Simulation summary

Compound & Space group & Case & Functional & Result \\
\hline
TmPtAs & P63/mmc & (0001) surface & RPBE & DFT-RPBE adsorption energy E$_{ad}$ of molecularly adsorbed N$_{2}$ -0.55 eV \\
Bi$_{2}$ClO$_{4}$Sc & P4/mmm, tetragonal & start: r²SCAN & GW (G0W0 from r²SCAN) & computed band gap 3.09 eV \\